{"compound": "Au2 Cu1 In3 Sn6", "space_group": "P3m1", "system": "biaxially strained by -0.8% in the (0001) plane", "method": "BLYP", "density of states within about 0.4 eV of the Fermi level [states/eV per atom]": 0.444}